{"compound": "Ba3O6PtZn", "space_group": "R-3c, No. 167", "system": "F at the O position", "method": "r2SCAN with HSE06 band edges", "unpaired electron count at charge +1": 0.00, "unpaired electron count at charge 0": 1, "unpaired electron count at charge -1": 0.00}
{"compound": "lithium scandium oxide", "space_group": "I4_1/amd, No. 141", "system": "H at an interstitial site, at the defect's most favorable μ limit", "method": "r2SCAN with HSE06 band edges", "defect formation energy E^f for a mid-gap Fermi level [eV]": 1.18}
{"compound": "Fe6Ge4Li(10-11) surface", "space_group": "R-3m, No. 166", "system": "top layer Li, then FeGe", "method": "DFT (r2SCAN)", "work function [eV]": 3.8}
{"compound": "Ga2Ti7O6", "space_group": "C2/m", "system": "neutral Ga vacancy, Ga-rich", "method": "DFT (r2SCAN)", "defect formation energy without geometry optimisation [eV]": 2.95}
{"compound": "zircon-type hafnium(IV) silicate", "system": "Ti at the Hf position adjacent to a Si-on-Hf antisite defect", "method": "PBE0", "complex binding energy (positive means attraction) for (Si_Hf–Ti_Hf)⁺¹ from Si_Hf⁺¹ + Ti_Hf⁰ [eV]": 0.37, "complex binding energy (positive means attraction) for (Si_Hf–Ti_Hf)⁰ from Si_Hf⁰ + Ti_Hf⁰ [eV]": 0.29, "complex binding energy (positive means attraction) for (Si_Hf–Ti_Hf)⁻¹ from Si_Hf⁰ + Ti_Hf⁻¹ [eV]": 0.44, "complex binding energy (positive means attraction) for (Si_Hf–Ti_Hf)⁻² from Si_Hf⁻¹ + Ti_Hf⁻¹ [eV]": 0.16, "complex binding energy (positive means attraction) for (Si_Hf–Ti_Hf)⁻³ from Si_Hf⁻² + Ti_Hf⁻¹ [eV]": -0.30}
{"compound": "AgGeInTe4", "space_group": "I-4, No. 82", "system": "In-on-Ge antisite defect", "method": "r2SCAN+rVV10 with HSE06 band edges", "(-1/0) charge transition level above the VBM [eV]": 0.03, "(-1/0) charge transition level below the CBM [eV]": 1.32}
{"compound": "Ga4GeSb2Te", "space_group": "I-42m, No. 121", "system": "N at the Ge position, at the defect's most favorable μ limit", "method": "r2SCAN+rVV10 with HSE06 band edges", "E_form at the VBM (q = +1) [eV]": 2.14, "E_form at the VBM (q = 0) [eV]": 2.86, "E_form at the VBM (q = -3) [eV]": 6.17}
{"compound": "BiGdO4(210) surface", "space_group": "P2_1/c, No. 14", "system": "top layer 2 O (out of 3 O), then O, O, O, O (out of 3 O) and O", "method": "DFT (r2SCAN)", "local moment on the gadolinium atoms nearest the surface [μ_B]": 6.83}